First-principles data

harmonic transition-state theory on rev-vdW-DF2 predicts that CNC(CH3)(O)NC* dissociation to CNC(CH3)NC* + O* at the (111) surface of rhodium (remark: this method missed its lab check on barriers) has a log10 of the forward rate constant in s⁻¹ (200 °C) of 11.3, a log10 of the forward rate constant in s⁻¹ (300 °C) of 11.6, a log10 of the forward rate constant in s⁻¹ (400 °C) of 11.8 and a log10 of the backward rate constant in s⁻¹ (300 °C, per site at unit coverages) of -1.3.
LDA predicts that rutile-type TiO$_2$ with 1 In and 1 Sb substituted on the Ti sublattice per 8-formula-unit cell (lowest arrangement found, stress-free, space group Cm, the ideal rutile cell's axes a ≤ b, single domain at 0 K and fixed strain) (remark: the same calculation in r2SCAN+rVV10 missed its lab check; the cell is polar, so this may be a frozen ferroelectric's response; undoped rutile TiO2 comes out much too soft) has a mean static permittivity of 93.8, a static permittivity along a of 81.0, a static permittivity along b of 81.0 and a static permittivity along c of 119.
rev-vdW-DF2 gives N/HfSi(210) (atomic adlayer, Si-terminated substrate, b < c < a) (1.07 nm² cell) (remark: the surface itself rearranges; at best metastable in rev-vdW-DF2; lies above a mixture of thinner and denser layers in rev-vdW-DF2) a work function (12.2 per nm²) of 4.85 eV, a mean Bader charge per adsorbate (12.2 per nm²) of -1.90 e, a work function (13.1 per nm²) of 4.35 eV and a mean Bader charge per adsorbate (13.1 per nm²) of -1.94 e.
LAK on r2SCAN geometries predicts that an O atom (neighbours Zn at 1.96 Å (which has 4 O), In at 2.10 Å (4 O), In at 2.28 Å (5 O), In at 2.33 Å (5 O); 2.72 Å from the defect) at an O vacancy (charge +1; the missing O was bonded to 4 In; nearest metals In at 2.2 Å, In at 2.3 Å, In at 2.5 Å, In at 2.5 Å and Ga at 3.5 Å) in a-InGaZnO$_4$ (low density, 5.53 g/cc) (remark: not checked against measurements; a learned potential made the glass; this form is never the stable one in HSE06) has an isotropic ¹⁷O hyperfine coupling of -58.4 MHz, a principal ¹⁷O hyperfine value (smallest in size) of -48.8 MHz, a principal ¹⁷O hyperfine value (middle in size) of -49.1 MHz and a principal ¹⁷O hyperfine value (largest in size) of -77.2 MHz.
PBEsol ΔSCF on r2SCAN+rVV10 geometries predicts that an F atom (bonded to Al of the surface) of reacted hexafluorobutadiene (split into 2 × F (on Al) and C4F4 (on Al and Ni)) on clean NiAl(110) surface (coverage 1.08 per nm²) (remark: not checked against measurements; other products may be lower) has a core-level F 1s binding-energy shift (relative to F bonded to C in gaseous C4F6, 1.31 Å from its heavy neighbour, after adding the adsorbate-free surface's work function) of -6.56 eV.
PBEsol on HSE06 geometries predicts that C on O's site next to a vacancy of O in HfZrO4 in Pc (polar orthorhombic phase, Hf and Zr in alternate (001) planes, charge +1, spin 1/2, on the O site with 2 Hf and 2 Zr at a mean 2.19 Å and the O site with 2 Hf and 2 Zr at a mean 2.19 Å, about C1 symmetry, nucleus: Hf with 7 O at 2.03 to 2.26 Å, 4.45 Å from the atom with the most spin) (remark: this charge is never the stable one) has a net spin on the atom (in its Voronoi cell) of 0.008 electrons.
ωB97X-D3(BJ) gives gaseous RuO2(OHCH2O)(OH) a dipole moment of 3.12 D.
LC-ωPBE-D3(BJ)/SMD//B3LYP-D4 gives the aqueous-phase hydrolysis of the Sn-O linkage by H$_3$O⁺ in the Sn(OH)$_3$-OSn(OH)$_3$ cluster representing SnO$_2$ (1 further explicit water, etchant at 1 mol/L, hydrolysis) (remark: this method missed its lab check; includes the metal's uptake of water; the metal may hold too few waters; with so few waters the separated reactants lie too high, so the etchant seems too reactive; forms with a further bridge, which can be much lower, were left out) a Gibbs energy of the reactant complex relative to the separated reactants (25 °C) of -45.6 kJ/mol, a Gibbs energy of the transition state relative to the separated reactants (Sn-O breaks, 25 °C) of -10.0 kJ/mol and a Gibbs energy of the product complex relative to the separated reactants (25 °C) of -13.0 kJ/mol.
rev-vdW-DF2 gives the reaction TiF2* + H* → TiF* + HF* on Si-terminated C54-TiSi2(111) (remark: this method missed its lab check; the saddle is only one stage's, and another may be higher; DFT didn't follow the whole path) an activation barrier from the separately adsorbed reactants of 1.34 eV.
r2SCAN-D4//ωB97X-D3(BJ) predicts that the gas-phase dissociative ionization e⁻ + Ti(NH2)3(NMe2) → Ti(NH2)2(NMe2) + NH2⁺ + 2 e⁻ (remark: not checked against measurements) has a thermochemical threshold energy at 0 K of 14.77 eV.
HSE06-D3(BJ)//r2SCAN+rVV10 gives an inhibitor layer of 3-hexyne (bound by hexyne + H* → C6H11*) on 2×1-reconstructed Si(100) with both atoms of each dimer terminated by one H apiece (1.18 nm² cell) (remark: r2SCAN+rVV10 missed its lab check on layers' densities and losses; this layer may not form) a saturation coverage (until sites run out or further molecules gain over 0.5 eV less than the first) of 3.4 molecules per nm².
r2SCAN gives a substitutional N impurity at the O site in monoclinic hafnium dioxide in No. 14 (on the 4e site with 3 Hf + 1 O neighbours at a mean 2.19 Å) (remark: this charge state isn't settled) a distance from the N atom to its nearest neighbour, O (charge +3) of 1.28 Å and a displacement of the N atom from the lattice site (charge +3) of 0.87 Å.